First-principles data

With r2SCAN+rVV10, we obtain for MoCl5 adsorbed on a full inhibitor layer of (3-aminopropyl)triethoxysilane (bound by APTES + H* → SiC7H18NO2* + C2H6O; 1.4 per nm²) on OH-terminated amorphous SiO2 (4.1 OH nm⁻²) (1.45 nm² supercell) (remark: one patch of a glass that a learned potential made; the slab has a lower form) a nearest-neighbor distance from the molecule's Cl to surface O of 3.08 Å, a z(Mo, precursor) − z(top heavy atom, undisturbed layer) of 0.2 Å and a q_Bader of the adsorbed molecule of -0.02 e.